{"formula": "bare Ru(0001)", "case": "surface Ru atom (bonded to H and 9 Ru, and to Si of the adsorbate; 0.1 Å above the adsorbate-free surface's top heavy atom; one of 2 alike) beside reacted SiH2I2 (split into Si (on Ru), 2 × H (on Ru) and 2 × I (on Ru)), coverage 0.99 per nm²", "xc": "RPBE ΔSCF on r2SCAN+rVV10 geometries", "remark": "its lab check passed, but had no case like this; other products may be lower", "BE(Ru 3d5/2) relative to the Fermi edge with single-line experimental calibration [eV]": 279.69, "binding energy offset of the ruthenium 3d5/2 photoemission peak from the substrate's own peak [eV]": -0.30}